| Compound | Symmetry | Case | Theory | Computed E_g^dir [eV] |
|---|---|---|---|---|
| Ga4AlBP4Sb2 | Cm | - | DFT (r2SCAN) | 1.231 |
| ordered Hf0.5Ti0.5S2 | I-4 | - | GW (G₀W₀@PBE) | 3.380 |
| C25H23NS | C2 | - | SCC-DFTB+LJ (tight binding) | 2.229 |
| ordered Mg0.5Hg0.5S | P3m1 | under 2 GPa | DFT-LDA | 0.744 |
| SnY4S7 | P-3m1 | - | r2SCAN+rVV10 | 1.767 |
| Cu2AuInTiSe4 | P-42m | - | AK13 | 1.753 |
| ordered Mg0.4Cd0.6Se0.6Te0.4 | R3m | - | hybrid DFT (HSE06) | 1.249 |
| indium beta-alumina (InAl11O17) | - | +1% isotropic strain within the (10-10) plane | hybrid DFT (HSE06) | 4.832 |